First-principles data

Crystal  Space group  Method  Result
Sr$_{2}$PdAu$_{3}$Ge$_{4}$  P$\bar{4}$m2  r2SCAN  Ge 4p orbital occupancy per atom 3.1; occupied Ge 4p band center relative to the Fermi level -3.21 eV
Ta4NbMo5  P4/mmm  r2SCAN  Ta 5d orbital occupancy per atom 3.9; occupied Ta 5d band center relative to the Fermi level -2.06 eV; Nb 4d orbital occupancy per atom 4.2; occupied Nb 4d band center relative to the Fermi level -2.04 eV; Mo 4d orbital occupancy per atom 5.3; occupied Mo 4d band center relative to the Fermi level -1.98 eV
Hf$_{2}$Zn$_{2}$In  Cmmm  r2SCAN  Hf 5d orbital occupancy per atom 3.4; occupied Hf 5d band center relative to the Fermi level -1.86 eV; Zn 3d orbital occupancy per atom 9.9; occupied Zn 3d band center relative to the Fermi level -7.37 eV; In 5s orbital occupancy per atom 1.1; occupied In 5s band center relative to the Fermi level -6.33 eV
VMn$_{5}$Ga$_{2}$  I4/mmm  r2SCAN  Ga 4p orbital occupancy per atom 2.8; occupied Ga 4p band center relative to the Fermi level -3.67 eV
PuZrB4  P6/mmm, hexagonal  r2SCAN  B 2p orbital occupancy per atom 2.4; occupied B 2p band center relative to the Fermi level -3.67 eV
AgIBr$_{4}$  C2/c  r²SCAN+rVV10  Ag 4d orbital occupancy per atom 9.9; band center ε_4d − E$_{VBM}$ of occupied Ag states -1.90 eV; I 5p orbital occupancy per atom 4.2; band center ε_5p − E$_{VBM}$ of occupied I states -3.80 eV; Br 4p orbital occupancy per atom 5.3; band center ε_4p − E$_{VBM}$ of occupied Br states -1.91 eV
Fe$_{2}$CoGe  P4/mmm  r2SCAN  Ge 4p orbital occupancy per atom 3.4; occupied Ge 4p band center relative to the Fermi level -4.69 eV
Mg$_{3}$Pd$_{2}$Al  Fd$\bar{3}$m  r2SCAN  Pd 4d orbital occupancy per atom 9.5; occupied Pd 4d band center relative to the Fermi level -3.52 eV; Al 3p orbital occupancy per atom 2.7; occupied Al 3p band center relative to the Fermi level -3.35 eV
La$_{6}$CoIrPt$_{2}$  R3  r2SCAN  Ir 5d orbital occupancy per atom 8.0; occupied Ir 5d band center relative to the Fermi level -2.74 eV; Pt 5d orbital occupancy per atom 8.9; occupied Pt 5d band center relative to the Fermi level -3.73 eV
Sr$_{2}$CuO$_{2}$F$_{2}$  I4/mmm  r²SCAN+U  Cu 3d orbital occupancy per atom 9.2; band center ε_3d − E$_{VBM}$ of occupied Cu states -3.75 eV; O 2p orbital occupancy per atom 5.3; band center ε_2p − E$_{VBM}$ of occupied O states -2.68 eV; F 2p orbital occupancy per atom 5.8; band center ε_2p − E$_{VBM}$ of occupied F states -4.87 eV
KIn2AcI6  R3  r²SCAN+rVV10  Ac 5f orbital occupancy per atom 0.4; band center ε_5f − E$_{VBM}$ of occupied Ac states -1.93 eV; I 5p orbital occupancy per atom 5.3; band center ε_5p − E$_{VBM}$ of occupied I states -2.13 eV
LaYSc$_{2}$  Fm$\bar{3}$m  r2SCAN  La 5d orbital occupancy per atom 2.8; occupied La 5d band center relative to the Fermi level -1.10 eV; La 4f orbital occupancy per atom 0.1; occupied La 4f band center relative to the Fermi level -0.39 eV; Y 4d orbital occupancy per atom 2.2; occupied Y 4d band center relative to the Fermi level -0.89 eV
TlBa$_{2}$Cu$_{2}$CmO$_{7}$  Pmm2  r²SCAN+U  Tl 6s orbital occupancy per atom 0.9; band center ε_6s − E$_{VBM}$ of occupied Tl states -5.74 eV; Tl 6p orbital occupancy per atom 0.8; band center ε_6p − E$_{VBM}$ of occupied Tl states -2.92 eV; Ba 5p orbital occupancy per atom 5.9; band center ε_5p − E$_{VBM}$ of occupied Ba states -11.31 eV
LaZnGeO  P4/nmm  r2SCAN  La 5d orbital occupancy per atom 1.4; occupied La 5d band center relative to the Fermi level -3.85 eV; La 4f orbital occupancy per atom 0.2; occupied La 4f band center relative to the Fermi level -2.86 eV; Zn 3d orbital occupancy per atom 9.9; occupied Zn 3d band center relative to the Fermi level -7.31 eV
Mg$_{6}$Ni$_{2}$Sn  Immm  r2SCAN  Ni 3d orbital occupancy per atom 9.2; occupied Ni 3d band center relative to the Fermi level -1.67 eV; Sn 5s orbital occupancy per atom 1.8; occupied Sn 5s band center relative to the Fermi level -7.85 eV; Sn 5p orbital occupancy per atom 4.2; occupied Sn 5p band center relative to the Fermi level -3.01 eV
Mg$_{2}$NiWO$_{6}$  P2$_{1}$/c  r²SCAN+U  Ni 3d orbital occupancy per atom 8.2; band center ε_3d − E$_{VBM}$ of occupied Ni states -2.46 eV; W 5d orbital occupancy per atom 3.0; band center ε_5d − E$_{VBM}$ of occupied W states -4.78 eV; O 2p orbital occupancy per atom 5.1; band center ε_2p − E$_{VBM}$ of occupied O states -2.84 eV